Y6SiTe3S2 (C2/m), neutral Si-on-Te antisite (site 2 of 2), 36-atom cell; PBEsol; density of states within about 0.4 eV of the Fermi level 0.354 states/eV per atom
orthorhombic Nb₄CoNi₅Al₂ (Amm2, orthorhombic); MACE-MPA-0 (machine-learned potential); bulk modulus 179 GPa